First-principles data

HfNbO4 (100) surface in Pmmn, t_film = 7.1 Å by PW91 -> electron affinity χ 3.2 eV
K2NbSbO6 in Fm-3m, Sn substitutional on Nb (SnNb), 1 out of 4 by DFT-PBE -> substitution energy 6.3 eV